Computed values

Crystal; Space group; System; Functional; Remark; Mean Sb NN distance [Å]; Mean Bi NN distance [Å]
monoclinic Bi₂CuFe₃Sb₂Te₄; Pm, no. 6; 1 + 1 superlattice; DFT-r2SCAN; not the ground state; 2.566; 2.676